Nb1 O6 Sr2 Zr1 (P4/mmm) by GGA-PBEsol => density 5.611 g/cm³, mean distance to the nearest neighbour 2.187 Å, lattice constant a 4.069 Å, lattice constant c 8.141 Å, mean distance from the Zr site to its 6 nearest neighbours 2.049 Å
Bi1 O3 Ru1 (R3c) by GGA-PBE => density of states within about 0.2 eV of the Fermi level 0.652 states/eV per atom
TaNb3Co8 (R3m), -3% biaxial strain in the (0001) plane by GGA-PBEsol => strain normal to the (0001) plane 2.332 %
Mo1 S10 Sn4 (P-3m1) by r2SCAN+rVV10 (remark: doubtful: it includes the strain energy of another functional's geometry) => formation energy -0.6 eV per atom
Fe4 Mn1 (I4/mmm), +1% (001) biaxial strain by GGA-PBE (remark: doubtful) => volume 11 Å³ per atom
As2 Ga3 In1 Sb2 (Cmm2) by GGA-PBE (remark: doubtful) => shear modulus (Hill average) 27.47 GPa, Young's modulus (Hill average) 69.24 GPa, Poisson's ratio (Hill average) 0.260, Vickers hardness (empirical estimate) 4.149 GPa, longitudinal speed of sound in a polycrystal 4.016 km/s, transverse speed of sound in a polycrystal 2.287 km/s
TiSSe, sheet by PET-OMAD-S (machine-learned potential) => formation energy -1.2 eV per atom
delta-Pd2Al3 (P-3m1) by EAM (force field) => volume 18 Å³ per atom